{"compound": "monoclinic Sn5Ga4O16", "space_group": "C2/m, no. 12", "system": "spin-unpolarized", "method": "r2SCAN+rVV10", "E_f [eV per atom]": -1.98}
{"compound": "orthorhombic Ni3CaSe4", "space_group": "Imm2, no. 44", "method": "r2SCAN meta-GGA", "volume [Å^3/atom]": 18.7}
{"compound": "triclinic Cr2GeO5", "space_group": "P-1, no. 2", "method": "r2SCAN+U", "maximum local magnetic moment [Bohr magnetons]": 2.41, "spontaneous magnetization [T]": 0.00, "energy of the lowest non-ferromagnetic order relative to the ferromagnetic state [meV per magnetic atom]": -20}
{"compound": "Mo2NiPt3", "space_group": "Cm", "method": "r2SCAN meta-GGA", "volume [Å^3/atom]": 14.4}